Simulation summary

CrPt$_3$ [I4/mmm], neutral V$_\text{Cr}$ defect, 32-site supercell; HISS; electronic DOS in a window of about ±0.4 eV centered on the Fermi energy 0.599 states/eV per atom; spin polarisation near the Fermi level -1.51 %; M$_{tot}$ per cell 3.338 μ_B; largest local spin magnetic moment μ$_{spin}$ 3.576 μ_B
PtPS [P213], (110) surface, 8.2 Å film; rev-vdW-DF2; work function 5.42 eV
inverse spinel triiron tetraoxide, Pb$_\text{Fe}$ defect (4-fold site), dopant: Pb, 16.7%; LAK; electronic DOS in a window of about ±0.4 eV centered on the Fermi energy 0.470 states/eV per atom; spin polarisation near the Fermi level -84.62 %; M$_{tot}$ per cell 24.02 μ_B; largest local spin magnetic moment μ$_{spin}$ 4.101 μ_B
L12 VPt$_3$, Ta$_\text{Pt}$ defect, substituted fraction x = 1/24; DFT (r2SCAN); electronic DOS in a window of about ±0.4 eV centered on the Fermi energy 0.848 states/eV per atom; spin polarisation near the Fermi level 58.36 %; M$_{tot}$ per cell 14.39 μ_B; largest local spin magnetic moment μ$_{spin}$ 1.897 μ_B